DFT results

PW91 run on CNb₄P₃ in P3m1, No. 156 finished: density of states within about 0.4 eV of the Fermi level = 0.493 states/eV per atom
PBEsol run on N₈VW₇ in P3m1, No. 156, under uniaxial strain of +1.5% in the [0001] direction, other dimensions fixed finished: density of states within about 0.4 eV of the Fermi level = 0.439 states/eV per atom, energy relative to the unstrained cell = 5.238 meV/atom, uniaxial stress, positive in tension = 11.43 GPa
LAK run on N₃Nb₂Ta in Amm2, No. 38 finished: density of states within about 0.4 eV of the Fermi level = 0.160 states/eV per atom
PBEsol run on HfMo₄N₆Zr in P3m1, No. 156 finished: density of states within about 0.4 eV of the Fermi level = 0.390 states/eV per atom
PBEsol run on C₇GeSi₈ in Pm, No. 6, ε_biax = -1% in the (100) plane finished: density of states within about 0.4 eV of the Fermi level = 0.077 states/eV per atom, energy relative to the unstrained cell = 3.229 meV/atom, mean in-plane stress, positive in tension = -3.981 GPa
PBEsol run on C₄Ta₃Zr in C2/m, No. 12, ε_biax = +0.5% in the (001) plane finished: density of states within about 0.4 eV of the Fermi level = 0.292 states/eV per atom, energy relative to the unstrained cell = 1.201 meV/atom, mean in-plane stress, positive in tension = 3.478 GPa
PBE+D2 run on Co3Sn2S2 in R-3m, no spin finished: density of states within about 0.4 eV of the Fermi level = 0.580 states/eV per atom
LDA run on CPbSiSn in P3m1, No. 156 finished: density of states within about 0.4 eV of the Fermi level = 0.353 states/eV per atom
LDA run on BaPb₃ in R3̄m, No. 166, [0001] axis strained uniaxially by +2% finished: density of states within about 0.4 eV of the Fermi level = 0.481 states/eV per atom, energy relative to the unstrained cell = 2.423 meV/atom, uniaxial stress, positive in tension = 1.248 GPa
PBE run on AlIn₅Li₆ in P3m1, No. 156, under 5 GPa pressure finished: density of states within about 0.4 eV of the Fermi level = 0.159 states/eV per atom
PBE run on bct tin in I4/mmm, No. 139 finished: density of states within about 0.4 eV of the Fermi level = 0.536 states/eV per atom
LAK run on BCoMo in Pnma, No. 62, under biaxial strain of +1% in the (010) plane, other dimensions fixed finished: density of states within about 0.4 eV of the Fermi level = 0.480 states/eV per atom